Simulation summary

Our DFT code (r²SCAN) run on germanium containing 10^20.07 gallium atoms per cm³ and grown at 700 °C finished: log10 of the holes per cm³ = 20.07, log10 of the solubility per cm³ = 20.82, supersaturation = -0.534 eV
VASP (PBEsol with hybrid band edges) run on 10^17.6 cm⁻³ Zn-doped InSe from growth at 350 °C and anion share 0.75 finished: log10 of the holes per cm³ = 14.83
VASP (PBEsol with hybrid band edges) run on GaP grown in a hydrogen ambient (10^−1 bar, 900 °C, anion share 0.33) with Zn at a doping level of 10^18.3 cm⁻³ and given a post-growth anneal at 475 °C finished: log10 of the holes per cm³ = 18.16, log10 of the solubility per cm³ = 19.48, supersaturation = -0.422 eV
Our DFT code (r²SCAN) run on 10^18.77 cm⁻³ Zn-doped GaSb from growth at 520 °C and anion share 0.5 finished: log10 of the holes per cm³ = 18.80, log10 of the solubility per cm³ = 20.61, supersaturation = -0.761 eV
VASP (PBEsol with hybrid band edges) run on CuI:Zn (40% CuBr, [Zn] = 10^18.5 cm⁻³, growth temperature 200 °C, anion share 0.8) finished: log10 of the holes per cm³ = 18.09, log10 of the compensating charge per cm³ = 17.38
VASP (PBEsol) run on crystal of ZnSe grown under hydrogen at 10^0 bar, anion share 0 and a temperature of 900 °C, with nitrogen doping of 10^16.5 per cm³ finished: log10 of the holes per cm³ = 16.31, acceptor level = 0.0820 eV
Our DFT code (r²SCAN) run on silicon containing 10^19.5 gallium atoms per cm³ and grown at 1100 °C finished: log10 of the holes per cm³ = 19.50, log10 of the solubility per cm³ = 20.39, supersaturation = -0.399 eV
VASP (PBEsol with hybrid band edges) run on 10^18.8 cm⁻³ Na-doped SnS from growth at 300 °C and anion share 0.7 finished: log10 of the holes per cm³ = 18.80, acceptor level = 0.00140 eV, supersaturation = -0.179 eV